Simulation summary

| Formula | Space group | Functional | VB1–VB2 splitting [eV] |
|---|---|---|---|
| triclinic C15H16AlN3O | P-1 | r²SCAN+rVV10 | 0.05 |
| rhombohedral C18H48Ge5 | R3 | r²SCAN+rVV10 | 0.01 |
| triclinic C7H5NOS | P-1 | r²SCAN+rVV10 | 0.04 |
| monoclinic Rb2CeBr6 | P2_1/c | r²SCAN+rVV10 | 0.00 |
| triclinic C14H14N4O6 | P-1 | r²SCAN+rVV10 | 0.76 |
| triclinic C19H16ClNO2 | P-1 | r²SCAN+rVV10 | 0.00 |
| SrCd2Sb2 | P-3m1 | r²SCAN+rVV10 | 0.00 |
| trigonal Ra3SeS2 | P-3m1 | r²SCAN+rVV10 | 0.00 |
| orthorhombic SrAgAsO4 | Imma | DFT-r2SCAN | 0.52 |
| monoclinic BaHf2O5 | C2/m | DFT-r2SCAN | 0.30 |
| hexagonal YMg3P3 | P6_3/mmc | DFT-r2SCAN | 0.00 |
| monoclinic Ca3La2UP6 | C2/m | r²SCAN+rVV10 | 0.22 |
| Cu6As4S9 | P1 | DFT-r2SCAN | 0.00 |
| perovskite sodium zinc fluoride | - | DFT-r2SCAN | 0.00 |
| tetragonal Cu4HfS4 | I-42m | DFT-r2SCAN | 0.00 |
| RbMgScBr6 | P-31c | r²SCAN+rVV10 | 0.00 |